First-principles data

| Compound | Space group | Case | Method | Remark | Result |
|---|---|---|---|---|---|
| NH3 overlayer on HfN(100) with both Hf and N exposed | - | 1.03 nm² cell | rev-vdW-DF2 | the program warned about an electronic state | work function (9.7 per nm²) 2.68 eV; mean Bader charge per adsorbate (9.7 per nm²) -0.16 e |
| Sn-doped polar orthorhombic Hf0.5Zr0.5O2 (Pca2₁) with Sn on 12.5% of cation sites | - | stress-free, one quasi-random Hf14Zr14Sn4O64 cell, uniform polarization reversal with the polar and spacer layers swapping roles | HSE06 on r2SCAN+rVV10 geometries | - | theoretical band gap (at the transition state) 5.82 eV |
| amorphous InGaZnO4 (cooled at 270 K/ps) | - | H atom (of a hydroxyl; nearest O at 0.972 and 2.50 Å; its O has In at 2.15 Å (which has 5 O), In at 2.19 Å (6 O)) at interstitial H (charge +1; as a hydroxyl; nearest metals Zn at 2.6 Å, In at 2.6 Å, In at 2.7 Å, Ga at 3.4 Å and Ga at 3.4 Å) | LAK on r2SCAN geometries | such values missed their lab check, which had only other elements; a learned potential made the glass | quadrupole coupling C_Q of ²H 0.286 MHz; field-gradient asymmetry η 0.02 |
| amorphous 2:1:1 indium-gallium-zinc oxide | - | O atom (bonded to 2 Ga and 1 Zn; to 1 In, 2 Ga and 1 Zn without the defect; 2.69 Å from the defect) at an O vacancy (charge +2; the missing O was bonded to 2 Ga and 1 Zn; nearest metals Zn at 2.0 Å, Ga at 2.2 Å, Ga at 2.3 Å, Ga at 2.5 Å and Ga at 3.3 Å) | LAK on r2SCAN geometries | such values missed their lab check; a learned potential made the glass | quadrupole coupling C_Q of ¹⁷O -3.42 MHz |
| polar orthorhombic (Pca21) ZrO2 with Se on 1.56% of the anion sites | - | stress-free, Zr32O63Se cell | r2SCAN+rVV10 | not checked against measurements | Hill bulk modulus 203 GPa; Hill shear modulus 103 GPa |
| bixbyite In2O3 | Ia-3 | Fe on In's site, in its lowest form at each charge | DD-r2SCAN | not checked against measurements | transition level above valence band (+1/0) 0.98 eV; pressure coefficient of the transition level's height above the valence band (+1/0) 6 meV/GPa; pressure coefficient of the transition level's depth below the conduction band (+1/0) 30 meV/GPa |
| the reaction AlH3Br* + WBr4* → WHBr4* + AlH2Br* on W(110) | - | - | r2SCAN+rVV10//rev-vdW-DF2 | the same calculation in rev-vdW-DF2 missed its lab check; the path may rise further; only an estimate, as no saddle converged; a reactant or product has no intact minimum | activation barrier from the separately adsorbed reactants 0.68 eV |
| one Cu adatom on strained Mo(110) (εxx = εyy = +1.5%) | - | - | PBEsol | the same calculation in r2SCAN+rVV10 missed its lab check on metal adatoms | adsorption energy from the free atom (negative if bound) -3.742 eV |
| OH-terminated m-HfO2(-111) (terminal OH: 2.3 nm⁻², bridging OH: 2.3 nm⁻²) | - | surface O atom (bonded to 2 H and Hf; donating an H bond to O; 0.2 Å above the adsorbate-free surface's top heavy atom) beside intact adsorbed Mo(CO)6, coverage 0.76 per nm² | HSE06 ΔSCF on r2SCAN+rVV10 geometries | its lab check passed, but had no case like this; a bond of the surface opens | core-level O 1s binding energy (from the vacuum level of the adsorbate-free surface, calibrated to one measured line) 539.56 eV; core-level O 1s binding-energy shift (relative to the substrate's own line) 4.37 eV |
| α-gallium oxide | - | point defect Pb_{Ga} | r2SCAN with HSE06 band edges | a charge may not be stable; this method missed its lab check on levels | zero phonon line (hole capture at charge 0) 3.58 eV; relaxation energy (hole capture at charge 0) 1.18 eV; mean phonon energy (hole capture at charge 0) 63 meV; lower bound on the Huang Rhys factor (hole capture at charge 0) 18.5; classical barrier to nonradiative capture (hole capture at charge 0) 1.23 eV; emission width at 300 K (hole capture at charge 0) 0.70 eV |
| a 3-atom Ni cluster on a free monolayer of MoS2, with one top S in 16 missing | - | unreacted with the surface | PBEsol | the same calculation in r2SCAN+rVV10 missed its lab check | energy of the heaped or upright form less the flat-lying form 2.12 eV |
| aqueous conversion of [Sb(C2O4)(OH)(H2O)] (seesaw, singlet, ligand bound by 2 carboxyl O) to [Sb(C2O4)(OH)(H2O)2] (square pyramidal, singlet, ligand bound by 2 carboxyl O) | - | balanced by liquid water; ligand, in any protonation state: oxalate | ωB97M-V/SMD//B3LYP-D4 with 12 explicit outer waters and a learned potential's vibrations | not checked against measurements; unsure by about 10 kJ/mol | standard Gibbs energy change at 25 °C 13.0 kJ/mol |
| a Si dangling bond (backed by two Si and one Ge) near the interface of HfO2/SiO2 on Si0.75Ge0.25(001) strained to Si | - | 0.4 Å into the Si0.75Ge0.25 from interface 1, the upper (001) face of Si0.75Ge0.25 against SiO2, total charge 0, reaction: Si-H → bare Si + H in a nearby bond | HISS + transition-state theory with a kT/h prefactor | one path at one site in one model; the same calculation in HSE06 missed its lab check | log10 of the zero-point-corrected forward rate per second (at 125 °C) -22.2; log10 of the zero-point-corrected forward rate per second (at 400 °C) -7.6 |
| AlI3 adsorbed on the Al-terminated Al3Ti(110) surface | - | - | optB88-vdW//rev-vdW-DF2 | the same calculation in rev-vdW-DF2 missed its lab check on binding energies; some starts fell apart, so it may be short-lived | harmonic free energy of adsorption at 10 Pa (200 °C) -1.05 eV; harmonic free energy of adsorption at 10 Pa (300 °C) -0.78 eV; harmonic free energy of adsorption at 10 Pa (400 °C) -0.52 eV |
| hydroxyl-covered wurtzite-type ZnO(0001) bearing 5.6 bridge-bonded OH groups per square nanometer | - | surface Zn atom (bonded to 3 O, and to Cl of the adsorbate; 1.4 Å below the adsorbate-free surface's top heavy atom) beside intact adsorbed MoO2Cl2, coverage 0.92 per nm² | HSE06 ΔSCF on r2SCAN+rVV10 geometries | its lab check passed, but had no case like this; the slab has an unscreened polarization field; partly dissociated, with a bond stretched by over 18%; the slab's own field lowers the top's lines by roughly 0.2 eV against the substrate's; its calibration, in a metal, may not carry over; a bond of the surface opens | core-level Zn 2p3/2 binding energy (from the vacuum level of the adsorbate-free surface, calibrated to one measured line) 1024.83 eV |
| amorphous 4:2:3 indium-gallium-zinc oxide | - | H atom (neighbours In at 1.86 Å (which has 4 O), In at 2.05 Å (5 O); nearest O at 2.52 and 2.87 Å) at an O vacancy holding one H (charge +1; as H on metal; the missing O was bonded to 3 In; nearest metals In at 2.0 Å, In at 2.2 Å, In at 2.2 Å, Ga at 3.0 Å and Zn at 3.1 Å) | r2SCAN | such values missed their lab check, which had only other elements; a learned potential made the glass | quadrupole coupling C_Q of ²H 0.050 MHz; field-gradient asymmetry η 0.39 |
| clean Al(111) | - | C atom (in C2H6Ga; bonded to 3 H and Ga; one of 2 alike) of reacted GaMe3 (split into C2H6Ga (on Al) and CH3 (on Al)), coverage 0.91 per nm² | r2SCAN ΔSCF on r2SCAN+rVV10 geometries | not checked against measurements; other products may be lower | core-level C 1s binding-energy shift (relative to C bonded to 3 H and Ga in gaseous GaMe3, after adding the adsorbate-free surface's work function) -2.10 eV; initial-state part of the C 1s shift (relative to C bonded to 3 H and Ga in gaseous GaMe3, after adding the adsorbate-free surface's work function) 0.31 eV; final-state (screening) part of the C 1s shift (relative to C bonded to 3 H and Ga in gaseous GaMe3, after adding the adsorbate-free surface's work function) -2.41 eV |
| interstitial hydrogen near the interface between amorphous SiO2 and the underlying amorphous InGaZnO4 | - | 0.9 Å into the amorphous InGaZnO4 from interface 1, bonded to 1 O at charge +1, bonded to 2 Ga at charge -1 | r2SCAN | one site in one model; a metastable level in HSE06; the glass itself may hold the carrier; the same calculation in HSE06 missed its lab check | transition level above valence band of amorphous InGaZnO4 (0/-1) 0.84 eV |
| borophosphosilicate glass with three B and two P to 14 Si (modelled as Si28B6P4O75) | - | reaction P-O + NH3 → P-NH2 + H-O of one molecule with one P-O bond, at one 1.57 Å bond picked as typical, with the attacked P bonded to 4 O, and the leaving O to 1 P and 1 Si at an angle of 138° to the bond | r2SCAN on r2SCAN+rVV10 geometries | barely checked against measurements; the glass is a bond-switching model; probably about 0.2 eV too low, to judge by coupled cluster on molecules; the highest of 2 saddles; the H passes by way of another atom; a higher saddle may lie on the way | transition-state energy (relative to the free gas and the empty glass) 1.66 eV |
| MoClBr⁻ + Br dissociation channel of electron attachment to an isolated MoClBr2 molecule | - | - | B2GP-PLYP-D3(BJ)//ωB97X-D3(BJ) | not checked against measurements | thermochemical threshold energy at 0 K 0.96 eV |
| OH-terminated amorphous SiO2 (4.1 OH nm⁻²) | - | reaction O-[C4H12NSi]* + Mo(NtBu)2(NMe2)2 → O-Mo(NtBu)2(NMe2)* + [C4H12NSi]NMe2 (Mo(NtBu)2(NMe2)2 = bis(tert-butylimido)bis(dimethylamido)molybdenum) at a full inhibitor layer of bis(dimethylamino)dimethylsilane (bound by SiMe2(NMe2)2 + H* → SiC4H12N* + C2H7N; 2.1 per nm²), less one molecule per cell,, 1.45 nm² cell | r2SCAN+rVV10 | one patch of a glass that a learned potential made; the reference layer relaxed to a lower form; the slab has a lower form | Bader charge of the reacting O atom at the transition state -1.68 e; Bader charge of the reacting Si atom at the transition state 3.05 e; Bader charge of the reacting Mo atom at the transition state 2.25 e; Bader charge of the reacting N atom at the transition state -1.19 e |
| interstitial Mo atom in OSG (SiCOH) with two methyl groups per three Si atoms | - | charge 0, mean over cells' lowest sites | PBEsol on r2SCAN geometries | not checked against measurements; the glass is a bond-switching model | solution energy (against bulk Mo) 5.71 eV; solution energy (against a free Mo atom) -1.40 eV |
| gas-phase reaction SiH3Br → SiH3 + Br | - | - | CCSD(T)//PBE0-D3(BJ) | not checked against measurements | reaction enthalpy at 298 K 381.0 kJ/mol |
| clean Si(001)-2×1 | - | reaction H2O(g) → OH* + H* (dissociative adsorption) at neighbouring atoms of two dimers in one row (bare Si and bare Si), 2.36 nm² cell | RPBE//r2SCAN+rVV10 | r2SCAN+rVV10 missed its lab check on barriers; the path was followed in a higher electronic state | activation barrier (from the adsorbed state) 0.33 eV; transition-state energy (relative to the separated reactants) -0.11 eV; reverse barrier 1.70 eV |